Simulation summary

| crystal | symmetry | case | functional | result |
|---|---|---|---|---|
| ordered Hf0.5Zr0.5O2 | Pmmn, no. 59 | +6.75% [100]/[001] shear strain | HSE06@PBE | calculated band gap 6.29 eV |
| CrMn2GaN | P4/mmm | -3% biaxial strain in the (001) plane | LDA | volume 9.8 Å³ per atom |